Na₃DyBi₂Se₆ in C2/m, #12 | r2SCAN+rVV10 | nearest neighbours (Dy–Se): 2.87 Å | nearest neighbours (Bi–Se): 2.93 Å | nearest neighbours (Na–Se): 2.99 Å
Na₂GdIO₆ in P2₁/c, #14 | r²SCAN | distance to the next valence band of its spin: 0.01 eV